1. GaAlBAs3 (Imm2), neutral As vacancy (next to 2 Al and 2 Ga), 54-atom cell, from the pure elements: MACE-MPA-0 (machine-learned potential) defect formation energy 1.67 eV